{"compound": "TaPt2", "space_group": "Immm, No. 71", "method": "rev-vdW-DF2", "E_f [eV atom⁻¹]": -0.78}
{"compound": "Ba2TlNbO6", "space_group": "Fm-3m, No. 225", "method": "DFT (PBEsol)", "E_f [eV atom⁻¹]": -2.48}